{"formula": "β-Si3N4", "case": "Si_N–Mg_Si, on the N site with 3 Si neighbours at a mean 1.73 Å, net spin 1 μB at charge +2 and 0 μB at charge +1, in a metastable form at charge +2", "xc": "r²SCAN", "remark": "this method missed its lab check", "transition level above valence band (+2/+1) [eV]": 0.95, "transition level below conduction band (+2/+1) [eV]": 4.04}
{"formula": "palladium impurity at the (20-21)[1-210] symmetric tilt boundary in hexagonal close-packed ruthenium", "case": "substituting for Ru 1.3 Å from the boundary plane, one solute atom per 0.72 nm²", "xc": "r²SCAN", "remark": "this method missed its lab check", "segregation energy from a substitutional site in bulk Ru (negative if bound) [eV]": -0.32}
{"formula": "reaction Co(tmeda)Cl2* → CoCl2* + tmeda* on Si-terminated CoSi2(111)", "case": "tmeda: tetramethylethylenediamine", "xc": "harmonic transition-state theory on optB88-vdW//rev-vdW-DF2", "remark": "the same calculation in rev-vdW-DF2 missed its lab check on barriers; a lower minimum than the products' lies just after the saddle", "log10 of the backward rate constant in s⁻¹ (300 °C, per site at unit coverages)": 3.8}
{"formula": "alpha-Al2O3", "case": "V_O–Ga_Al, charge -1, spin 1/2, about C1 symmetry, nucleus: Al with 5 O at 1.79 to 2.09 Å, 2.51 Å from the atom with the most spin", "xc": "r2SCAN on HSE06 geometries", "remark": "the sign means little, as η is near 1", "quadrupole coupling eQVzz/h of ²⁷Al [MHz]": -5.30}
{"formula": "monoclinic HfO2", "sg": "P21/c", "case": "H_i–La_Hf, charge -2, C1 symmetry, local vibrational mode: the 3rd highest of 3", "xc": "r²SCAN", "harmonic wavenumber [cm-1]": 976, "harmonic wavenumber (96-site cell, one k-point) [cm-1]": 980, "harmonic wavenumber (¹⁸O in place of ¹⁶O at an O 2.30 Å from the defect's H) [cm-1]": 972}
{"formula": "a single Al adatom at a B step (with a triangular microfacet), with Ag in every second site of its edge, of Al(111)", "xc": "r2SCAN+rVV10", "remark": "the adatom is metastable, as it's lower once it enters or rearranges the surface; the added element's arrangement is assumed", "distance to the nearest Al atom (at the step's foot) [Å]": 2.68, "magnitude of its Hirshfeld spin moment (at the step's foot) [μB]": 0.00}
{"formula": "O vacancy with added NH near the interface of amorphous HfO2 on amorphous SiO2", "case": "1.2 Å into the amorphous HfO2 from interface 1", "xc": "HSE06", "remark": "one site in one model", "net spin moment (charge state 0) [μB]": 0.00}
{"formula": "α-cristobalite SiO2(101) with 4.9 single silanols per nm²", "case": "band of the O-H stretch of weakly hydrogen-bonded OH bonded to Si (the higher in wavenumber of 2 such; 2 modes per cell) at the reacting site before the step O-H* + SiMe3(OMe) → O-SiMe2(OMe)* + CH4, 1.6 nm² cell", "xc": "rev-vdW-DF2", "remark": "such values missed their lab check in r2SCAN+rVV10", "harmonic wavenumber (intensity-weighted mean) [cm-1]": 3623}
{"formula": "NbAl3", "sg": "I4/mmm", "case": "S_i, most stable site, S next to 3 Al and 2 Nb, S taken from S2 gas", "xc": "r²SCAN", "remark": "not checked against measurements", "solution energy (without zero-point energy) [eV]": 3.25, "solution energy (with zero-point energy) [eV]": 3.31}
{"formula": "bare GaAs (110) substrate", "case": "surface As atom (bonded to 3 Ga, and to Al of the adsorbate; 0.2 Å below the adsorbate-free surface's top heavy atom) beside intact adsorbed AlEt3, coverage 0.74 per nm²", "xc": "r2SCAN ΔSCF on r2SCAN+rVV10 geometries", "remark": "its lab check passed, but had no case like this; partly dissociated, with a bond stretched by over 18%; its calibration, in a metal, may not carry over", "core-level As 3d5/2 binding energy (from the vacuum level of the adsorbate-free surface, calibrated to one measured line) [eV]": 45.92}
{"formula": "InGaZnO4", "sg": "P2/m", "case": "V_In–Mg_Zn, with its cations ordered, on the In site with 6 O neighbours at a mean 2.19 Å, net spin 2 μB at charge -1 and 1 μB at charge -2", "xc": "HISS", "remark": "the same atoms are lower as another defect; such values missed their lab check", "vertical emission energy if radiative (electron capture at charge -1) [eV]": 0.82, "vertical photoionization energy (electron release from charge -2) [eV]": 3.46, "vertical emission energy if radiative (hole capture at charge -2) [eV]": 0.58, "vertical photoionization energy (hole release from charge -1) [eV]": 3.23}
{"formula": "Ge-Ge bond oxidation of GeH(GeH3)2-GeH3 (germanium cluster model) by H2O2 with F⁻ in aqueous solution", "case": "3 further explicit waters, etchant at 1 mol/L, its parts already together, one-step oxidation", "xc": "PBE0-D3(BJ)/SMD//B3LYP-D4", "remark": "this method missed its lab check", "Gibbs energy of the reactant complex relative to the separated reactants (25 °C) [kJ/mol]": 17.9, "Gibbs energy of the transition state relative to the separated reactants (2 Ge-O bonds form, Ge-Ge breaks, O-O breaks and H transfer, 25 °C) [kJ/mol]": 152.7, "Gibbs energy of the product complex relative to the separated reactants (25 °C) [kJ/mol]": -296.3}
{"formula": "Si", "case": "Cr_i–Al_Si, net spin 4 μB at charge +1 and 5 μB at charge 0", "xc": "DD-r2SCAN", "remark": "such values missed their lab check", "emission width at 0 K (electron capture at charge +1) [eV]": 0.09}
{"formula": "C-type Y2O3", "case": "Co_Y, on the Y site with 6 O neighbours at a mean 2.28 Å, net spin 3 μB at charge +1 and 4 μB at charge 0, in a metastable form at charge +1", "xc": "DD-r2SCAN", "remark": "the same atoms are lower as another defect; such values missed their lab check", "emission width at 0 K (electron capture at charge +1) [eV]": 0.54}
{"formula": "Au on Si's site near the interface of pseudomorphic Si0.75Ge0.25 on Si(001)", "case": "2.0 Å into the Si from interface 1, at a site bonded to 4 Si", "xc": "HSE06", "remark": "one site in one model", "effective correlation energy U (charge +1) [eV]": 0.40, "effective correlation energy U (charge 0) [eV]": 0.32, "effective correlation energy U (charge -1) [eV]": 0.54}
{"formula": "ZrO2(-111) (monoclinic, clean surface)", "case": "surface Zr atom (bonded to 6 O and H; 0.9 Å below the adsorbate-free surface's top heavy atom) beside intact adsorbed SiH2Cl2, coverage 0.75 per nm²", "xc": "PBEsol ΔSCF on r2SCAN+rVV10 geometries", "remark": "its lab check passed, but had no case like this; its calibration, in a metal, may not carry over; at best metastable, as a reacted form is lower; less sure for a transition metal in a compound", "core-level Zr 3d5/2 binding energy (from the vacuum level of the adsorbate-free surface, calibrated to one measured line) [eV]": 186.35}